Calculated properties

rutile TiO2, mercury replacing titanium, net spin moment: 0 μB for charge +2, 1 μB for charge +1 / r²SCAN (remark: one charge is never the lowest (negative U); depends on the cell's size; the host also self-traps holes; such barriers missed their lab check, and real ones can be far lower) / classical barrier to hole trapping by the defect in charge state +1, from configuration-coordinate curves: 0.04 eV / Marcus hole-capture barrier, q = +1: 0.04 eV
NH-terminated TiN(111) (1 ML of NH on the sites of the next N layer), N atom (in C6H18N3Ti; bonded to 2 C and Ti; accepting an H bond from N; one of 2 alike) of the adsorbed product of the step N-Ti(NEtMe)3* + NH3 → N-Ti(NH2)(NEtMe)2* + HNEtMe (earlier: Ti(NEtMe)4 binds at N-H and loses NEtMe as HNEtMe), coverage 1.08 × 10¹⁴ cm⁻² / r2SCAN on r2SCAN+rVV10 geometries (remark: an idealized termination; the product may have lower forms) / Bader effective charge of nitrogen in the ground state: -1.23 e / peak-to-peak variation of the initial-state nitrogen 1s shift among like atoms: 0.06 eV
SiCl2(ad) → SiCl(ad) + Cl(ad) on Co/Si-terminated CoSi(100) precovered with 10.2 × 10¹⁴ O atoms/cm², surface cell area 1.17 nm² / optB88-vdW//rev-vdW-DF2 (remark: the same calculation in rev-vdW-DF2 missed its lab check on clean surfaces' barriers; the surface itself rearranges; the layer rearranges into a lower form than its reference; an adsorbed state may be short-lived; the saddle has no imaginary mode on a rigid slab; counts from the reactant's rearranged layer; may include a further rebuilding of the surface; the top lies below the separated reactants or products) / reverse activation barrier from the separately adsorbed products: 0.13 eV
low-cristobalite SiO2(101) (single-silanol coverage: 4.9 nm⁻²), band of the bend of OH bonded to Si (the highest in wavenumber of 3 such; 2 modes per cell) at the reacting site after the step Ge-O-H* + HfCl4 → Ge-O-HfCl3* + HCl (earlier: GeCl4 binds at O-H and loses Cl as HCl, then H2O replaces the grafted group's Cl with OH, releasing HCl (three times)), cell area 1.6 nm² / r2SCAN+rVV10 (remark: not checked against measurements; the product may have lower forms) / IIR per cell (E ⊥ surface): 47 km/mol
Ti(N(CH3)2)2Cl2 adsorbed on Si-terminated C54-TiSi2(111) precovered with 8.8 Cl per nm², surface cell area 1.36 nm² / r2SCAN+rVV10//rev-vdW-DF2 (remark: the same calculation in rev-vdW-DF2 missed its lab check on clean surfaces; the surface itself rearranges; the layer rearranges into a lower form than its reference; the search may have missed a lower arrangement of the layer; may include a further rebuilding of the surface; it binds differently on the clean surface) / change in adsorbate binding energy from the clean surface (positive = weakened, negative = strengthened): 1.23 eV
F⁻-induced Si–O bond scission in the SiO2 model cluster SiF3-OSi(OH)3 in water, plus 6 explicit H2O, etchant conc. 1 M, proceeding associatively / ωB97M-V/SMD//B3LYP-D4 (remark: this method missed its lab check) / in vacuo electronic energy contribution to the free energy of activation at 25 °C: -7.6 kJ mol⁻¹ / continuum solvation contribution to the Gibbs energy of activation at 25 °C: 41.1 kJ mol⁻¹ / zero-point energy contribution to the Gibbs free energy of activation at 25 °C: -4.5 kJ mol⁻¹ / thermal enthalpy term in the activation free energy at 25 °C: 0.0 kJ mol⁻¹ / entropic barrier −TΔS‡ at 25 °C: -2.2 kJ mol⁻¹
reaction CH3CH2I* → CH2CH2I* + H* on Ru(0001) precovered with 1.3 COD per nm², 1.59 nm² cell, cod: 1,5-cyclooctadiene / optB88-vdW//rev-vdW-DF2 (remark: the same calculation in rev-vdW-DF2 missed its lab check on clean surfaces' barriers; the saddle is mainly another motion than the bond's breaking; a reactant or product has no intact minimum; the clean surface's cell may differ in width; the clean surface's value is doubtful; further bonds break past the saddle) / TS energy shift, covered minus clean surface, gas-referenced: 0.15 eV
gaseous LaCl3(thf), name: trichloro(tetrahydrofuran)lanthanum / ωB97M-V//ωB97X-D3(BJ) / Cl 3p AO contribution to the ionized MO (vertical ionization): 96 % / hole-orbital RMS radius (vertical ionisation): 2.7 angstrom
gas-phase formation of MoBrCl4 and HCl from MoCl5 and HBr by protonolysis / transition-state theory with Eckart tunneling on CCSD(T)//ωB97X-D3(BJ) (remark: the same calculation in ωB97M-V missed its lab check on rates; its basis overbinds saddles with such heavy atoms, so the barrier is probably too low) / log₁₀[k∞(100 °C)/(cm³ molec⁻¹ s⁻¹)]: -16.6 / log₁₀[k∞(200 °C)/(cm³ molec⁻¹ s⁻¹)]: -16.0 / log₁₀[k∞(300 °C)/(cm³ molec⁻¹ s⁻¹)]: -15.5 / log₁₀[k∞(400 °C)/(cm³ molec⁻¹ s⁻¹)]: -15.2
gas-phase formation of BBr2OCH2CH3 and HBr from BBr3 and CH3CH2OH by protonolysis / transition-state theory with Eckart tunneling on CCSD(T)//ωB97X-D3(BJ) (remark: the same calculation in ωB97M-V missed its lab check on rates; its basis overbinds saddles with such heavy atoms, so the barrier is probably too low) / log₁₀[k∞(100 °C)/(cm³ molec⁻¹ s⁻¹)]: -15.7 / log₁₀[k∞(200 °C)/(cm³ molec⁻¹ s⁻¹)]: -15.5 / log₁₀[k∞(300 °C)/(cm³ molec⁻¹ s⁻¹)]: -15.3 / log₁₀[k∞(400 °C)/(cm³ molec⁻¹ s⁻¹)]: -15.2
gaseous WF5(OEt), name: ethoxopentafluorotungsten / binary-encounter-Bethe (BEB) theory on G0W0 levels//ωB97X-D3(BJ) (remark: not checked against measurements) / maximum total electron-impact ionization cross section: 16.6 Å² / E(σ_max) for electron-impact ionization: 103 eV
a shorted capacitor of polar (Pca21) HfO2 (001) between Ti-ended TiN(111) electrodes, 8 cation planes thick, rock-salt TiN strained to fit the film, abrupt single-domain model, polarization counted from cubic fluorite, with 1/2 F added for each outermost cation at its top interface, polarized away from the top interface / spin-polarized r2SCAN+rVV10 on geometries relaxed without spin (remark: not checked against measurements; includes any change in the interface's reconstruction) / energy change from the stoichiometric interface (relative to F2 at 0 K, uncorrected): -4.82 eV per F added
W substituting for Cu at the Σ5 (310)[001] symmetric tilt grain boundary in θ-CuAl2, 1.1 solute atoms per nm² / r2SCAN + Landauer transport (remark: this method missed its lab check on pure metals' clean boundaries; may include another fault beside the boundary; may not be converged) / solute-induced increase in specific grain boundary resistance: 0.382 fΩ m² / AR: 0.884 fΩ m² / average reflection probability R: 45.0 % / Landauer conductance per unit area: 0.5091 ×10¹⁵ S/m²
the reaction Si3H8* → SiH3SiHSiH3* + H* on Si-terminated Mo3Si(110) precovered with 7.4 Br per nm², 1.35 nm² cell / RPBE//rev-vdW-DF2 (remark: it may split as it lands; the saddle has no imaginary mode on a rigid slab; the reactant is unbound in this method, so this means little) / barrier height from the adsorbed reactant to the transition state: 2.27 eV
clean NiSi(010) (Pnma setting, b the shortest axis), surface Si atom (bonded to 4 Ni, and to F of the adsorbate; 0.1 Å below the adsorbate-free surface's top heavy atom) beside intact adsorbed TaF5, coverage 0.89 × 10¹⁴ cm⁻² / PBEsol ΔSCF on r2SCAN+rVV10 geometries (remark: its lab check passed, but had no case like this; the thin slab distorts; the surface is metastable, as it has a lower form; partly dissociated, with a bond stretched by over 18%; at best metastable, as a reacted form is lower) / Si 2p3/2 binding energy (referenced to the Fermi level, calibrated to one measured line): 100.68 eV / Si 2p3/2 chemical shift referenced to the substrate's own Si 2p3/2 line: 0.91 eV
reaction TiCpCl3(g) + SiCl4(g) + 4 H2(g) → TiSi(s) + CpH(g) + 7 HCl(g) / optB88-vdW//rev-vdW-DF2 (remark: this method missed its lab check, putting depositions too far uphill) / reaction energy without zero-point or thermal corrections: 6.74 eV / reaction free energy at 200 °C with each gas at 1 bar: 5.23 eV / reaction free energy at 300 °C with each gas at 1 bar: 4.90 eV / reaction free energy at 400 °C with each gas at 1 bar: 4.59 eV